r2SCAN+rVV10 run on KSe6U2 (Immm) finished: magnetization M = 0.46 Bohr magnetons per atom
r2SCAN+rVV10 run on BaMn2Se3 (Cmcm) finished: magnetization M = 0.00 Bohr magnetons per atom
r2SCAN+U run on MgNiO4Rh (Imma) finished: magnetization M = 0.14 Bohr magnetons per atom
DFT-r2SCAN run on Ca2HfO6Rh (P21/c) finished: magnetization M = 0.10 Bohr magnetons per atom
r2SCAN+U run on LiNbO3-type FeO3Sc (R3c) finished: magnetization M = 0.00 Bohr magnetons per atom
DFT-r2SCAN run on IrNiRh3 (P-1) finished: magnetization M = 0.30 Bohr magnetons per atom
DFT-r2SCAN run on AlB2Fe5W2 (P4/mbm) finished: magnetization M = 0.00 Bohr magnetons per atom
r2SCAN+U run on F7Fe3O (Cc) finished: magnetization M = 0.00 Bohr magnetons per atom
DFT-r2SCAN run on AcF12K2Zn3 (R-3m) finished: magnetization M = 0.06 Bohr magnetons per atom
DFT-r2SCAN run on Ba8Sn2Zn (C2/m) finished: magnetization M = 0.00 Bohr magnetons per atom
r2SCAN+U run on calcium manganese pyrophosphate (P-1) finished: magnetization M = 0.00 Bohr magnetons per atom
r2SCAN+U run on Rb2NaPuBr5 (Cmc21) finished: magnetization M = 0.67 Bohr magnetons per atom
DFT-r2SCAN run on Ag2Pd9V (P4/mmm) finished: magnetization M = 0.00 Bohr magnetons per atom
DFT-r2SCAN run on FeNiCu (P4/nmm) finished: magnetization M = 0.00 Bohr magnetons per atom
DFT-r2SCAN run on Cr2FeNi9 (P4/mmm) finished: magnetization M = 1.10 Bohr magnetons per atom
DFT-r2SCAN run on Al5Fe6Ga (Cmmm) finished: magnetization M = 0.00 Bohr magnetons per atom